Calculated properties

Formula & Symmetry & Theory & Remark & Result \\
\hline
ordered ZnBr$_{1.75}$Cl$_{0.25}$ & No. 42 & rSCAN & doubtful: it includes the strain energy of another functional's geometry & energy of mixing from ZnCl2 and ZnBr2 in the P42/nmc structure 1.432 meV/atom \\
trinickel silicide & No. 225 & HISS & without LO-TO splitting & top optical phonon 320 cm⁻¹ \\
K2LiI2Br & Immm & r²SCAN & - & lowest optical phonon at the zone centre (negative if imaginary) -130.8 cm⁻¹; mean electronic relative permittivity 2.845; long-wavelength refractive index (mean over directions) 1.687 \\
calcium selenate & No. 82 & r²SCAN & doubtful & hole mass (harmonic mean over directions) 7.370 m_e \\